* Na$_3$EuTi$_2$Nb$_2$O$_{12}$ in #1: r²SCAN Eu magnetic moment 5.98 Bohr magnetons